Calculated properties

Ta8Sb (#139)
functional: PET-OMat-S (machine-learned potential)
remark: doubtful: the cell is unstable against strain in DFT
K0: 172 GPa